With HSE06, we obtain for MgTi<sub>3</sub>O<sub>6</sub> (space group No. 148) a heat of formation of -3.01 eV per atom.
Calculations on the (10-10) surface of Ag2V3S6Te (space group P-62m) (9.4 Å film) with SG4 yield a work function Φ of 4.51 eV.